DFT results

phonons at Γ and the response to a field (r2SCAN) run on Mg2SnGeN4 in Pc, temperature: 900, bands: hse06, carriers: electrons, doping: 19 finished: relative permittivity εr (static, AMSET input) = 9.2, effective polar optical phonon energy = 86 meV
phonons at Γ and the response to a field (r2SCAN) run on chalcopyrite MgGeAs2, temperature: 900, bands: hse06, carriers: electrons, doping: 19 finished: relative permittivity εr (static, AMSET input) = 12.1, effective polar optical phonon energy = 37 meV
phonons at Γ and the response to a field (r2SCAN+rVV10) run on Cd4TeSe3 in P-43m finished: relative permittivity εr (static, AMSET input) = 10.2, effective polar optical phonon energy = 24 meV
phonons at Γ and the response to a field (r2SCAN+D4) run on BiAuSe in Pca21 finished: relative permittivity εr (static, AMSET input) = 23.4, effective polar optical phonon energy = 15 meV
phonons at Γ and the response to a field (r2SCAN) run on BaLaGa3O7 in Cmm2 finished: relative permittivity εr (static, AMSET input) = 11.7, effective polar optical phonon energy = 50 meV
phonons at Γ and the response to a field (r2SCAN+rVV10) run on CdSiSb2 in I-42d finished: relative permittivity εr (static, AMSET input) = 16.0, effective polar optical phonon energy = 18 meV
phonons at Γ and the response to a field (r2SCAN+rVV10) run on Pb2Bi2Te4S in P-3m1 finished: relative permittivity εr (static, AMSET input) = 114.6, effective polar optical phonon energy = 18 meV
phonons at Γ and the response to a field (r2SCAN) run on Cu2ZnIn2S5 in Cm finished: relative permittivity εr (static, AMSET input) = 11.2, effective polar optical phonon energy = 34 meV
phonons at Γ and the response to a field (r2SCAN+rVV10) run on Li2HgSiTe4 in I-42m finished: relative permittivity εr (static, AMSET input) = 12.2, effective polar optical phonon energy = 12 meV
phonons at Γ and the response to a field (r2SCAN) run on Cd2Sn2SbP3 in C2 finished: relative permittivity εr (static, AMSET input) = 15.4, effective polar optical phonon energy = 33 meV
phonons at Γ and the response to a field (r2SCAN) run on wurtzite-stannite Cu2ZnGeS4 in Pmn21 finished: relative permittivity εr (static, AMSET input) = 9.8, effective polar optical phonon energy = 36 meV
phonons at Γ and the response to a field (r2SCAN) run on CaAg2GeS4 in P-42m finished: relative permittivity εr (static, AMSET input) = 8.5, effective polar optical phonon energy = 35 meV